Calculations on the (101) surface of Ti2Ir in I4/mmm with PBE yield a surface energy γ of 2.33 J m-2.

With r2SCAN, we obtain for Li-doped SnS (10^17.5 cm⁻³) grown at 450 °C with an anion share of 1 a log10 of the free hole concentration p in cm⁻³ of 19.92, a decimal logarithm of the compensation charge density in cm⁻³ of 12.23 and a supersaturation Δμ of -0.565 eV.

With r2SCAN, we obtain for Na6Li14Si5O20 in P1, no. 1 a total magnetic moment per atom of 0.00 Bohr magnetons per atom.

With PBEsol against the same mixture, we obtain for Rh3PbB (rhodium lead boride) in Pm-3m, no. 221 (compare: mixture) an energy above the competing phase assemblage at the GGA-PBEsol level of 44 meV per atom.